Calculated properties

We ran r²SCAN on ZrRu2RhB (P4/mmm, No. 123) and found that its volume per atom is 13.8 Å³/atom.
When LaAg8In3 (P3m1, No. 156) is calculated with r²SCAN, the volume per atom is 20.6 Å³/atom.
When LaCu3Rh4O12 (Im-3, No. 204) is calculated with r²SCAN+U, the volume per atom is 10.5 Å³/atom.
When PdPt12Sn3 (P4/mmm) is calculated with r²SCAN, the volume per atom is 16.0 Å³/atom.
When Cs3Nb5O14 (P31m) is calculated with r²SCAN, the volume per atom is 19.3 Å³/atom.
When TaMn2Pt8 (C2/m, No. 12) is calculated with r²SCAN, the volume per atom is 15.3 Å³/atom.
We ran r²SCAN+U+rVV10 on Cs2TlTiCl6 (P-1, No. 2) and found that its volume per atom is 31.7 Å³/atom.
When Ba2GaTiS5 (Cmc21, No. 36) is calculated with r²SCAN+rVV10, the volume per atom is 24.2 Å³/atom.